At the RPBE//r²SCAN+rVV10 level, the removal of one surface atom as PF3(g) on initially bare InP(110) surface at HF coverage of 6.1 nm⁻² (simulation cell with a 1.47 nm² cross-section parallel to the surface) (remark: not checked against measurements; an upper bound) shows an energy of removal at the most favourable site found, using surface ligands where any are needed of 0.95 eV.

According to HSE06 on r²SCAN geometries, an O atom (bonded to 1 In and 2 Ga; 3.07 Å from the defect) at an O vacancy (charge 0; the missing O was bonded to 2 In and 1 Ga; nearest metals In at 1.5 Å, Ga at 1.9 Å, Zn at 3.0 Å, In at 3.1 Å and Ga at 3.4 Å) in amorphous InGaZnO4 of low density (4.75 g/cm³) (remark: such values missed their lab check; a learned potential made the glass; includes a lasting rearrangement of the glass) has a C_Q (e²qQ/h) of ¹⁷O of 5.48 MHz.

At the rev-vdW-DF2 level, an ordered monolayer of the amine C8H19N (R-NH2 → RNH2*, R = octyl) on bare monoclinic HfO₂(001) substrate (2.53 × 10¹⁴ molecules/cm², 2 per cell) (remark: this kind of calculation missed its lab check; such changes were mostly too negative; includes a rearrangement of the surface) shows a work function change upon coating (vacuum level shift, no band bending) of -1.81 eV.

According to rev-vdW-DF2, a 3-layer stack of InSe in AbbA BccB AbbA stacking (bottom-up stacking notation, uppercase anions, clamped-ion calculation in an external out-of-plane field D/ε0 (up is positive)) (remark: not checked against measurements) has a calculated energy gap in an applied field of 2 V/nm of 0.664 eV.

At the rev-vdW-DF2 level, the reaction Ni(CH₂CHCH₂)₂* + H* → Ni(CH₂CHCH₂)* + CH₃CHCH₂* on Ni-terminated δ-Ni₂Si(100) (axes b < a < c) (remark: this method puts whole depositions too far uphill) shows a reaction energy relative to isolated adsorbed species, without coadsorbate interactions of -0.74 eV.

According to DD-RSH-CAM, a chromium interstitial (Crᵢ) in sapphire (alumina) (remark: a lower state may be missing; the guest may have taken a host atom's site; this method missed its lab check on levels) has a zero-phonon line (ZPL) for hole capture at q = +2 of 5.54 eV, a Franck–Condon shift for hole capture at charge +2 of 2.10 eV, a PL band maximum ħω_max for radiative capture of a VBM hole in charge state +2 of 3.44 eV and a full width at half maximum of the emission band at 300 K for hole capture at charge +2 of 0.98 eV.

At the r²SCAN+rVV10 level, one Xe atom in Si₃₂P₄O₇₄ supercell representing PSG with Si/P = 8 (TS at one cell's bottleneck, 9 Si/1 P/10 O ring, center 2.21 Å from nearest undisplaced glass atom, min. contact Xe–O 2.89 Å) (remark: the glass is a bond-switching model) shows a net Bader charge of the xenon atom of 0.06 e, a maximum displacement d_max of any glass atom of 0.93 Å and a strain energy of the glass network of 1.36 eV.

At the ωB97M(2)//PBE0-D3(BJ) level, the gas-phase reaction IrI3 + SiH4 → IrHI2 + SiH3I (remark: not checked against measurements; a ground state's spin is unsure) shows a 298 K reaction enthalpy of -27.6 kJ/mol.

At the HSE06 on r²SCAN geometries level, an O atom (bonded to 4 Zn; 3.17 Å from the defect) at an O vacancy (charge +2; the missing O was bonded to 1 In, 1 Ga and 2 Zn; nearest metals Zn at 2.0 Å, Zn at 2.3 Å, In at 2.6 Å, Ga at 2.6 Å and In at 3.3 Å) in amorphous In-Ga-Zn oxide (In:Ga:Zn = 3:1:2) (remark: such values missed their lab check; a learned potential made the glass) shows a C_Q (e²qQ/h) of ¹⁷O of -1.48 MHz.

According to ωB97M-V without VV10//ωB97X-D3(BJ), gaseous Ta(vinyl)F4 (name: tetrafluoro(vinyl)tantalum) (remark: not checked against measurements) has an α_iso (static, electronic) of 9.86 Å³.

At the B3LYP-D4/C-PCM level, the second intermediate in the aqueous cleavage of the Si-N bond of Si(NHSiH3)2F-NHSiH3 (a cluster model of silicon nitride) by NH2OH (by its O) (3 further explicit waters, etchant at 1 mol/L, associative path; at this point: adduct) shows a Si-N bond distance (bond to the leaving group) of 1.724 Å, a new-bond length d(Si–O) of 1.778 Å and an angle subtended at the central atom by the added group and the leaving group of 96 deg.

According to ωB97X-D3(BJ), gaseous La(iPrCp)2⁻ (singlet, anion of: bis(isopropylcyclopentadienyl)lanthanum) (remark: a ground state's spin is unsure) has a shortest center-to-ligand La-C distance of 2.790 Å, a longest center-to-ligand La–C distance of 2.831 Å and an iPrCp-La-iPrCp angle of 128 degrees.